Hg3ZnSTeSe2 [Amm2] | PBEsol (remark: without LO-TO splitting) | highest zone-center phonon frequency: 230 cm⁻¹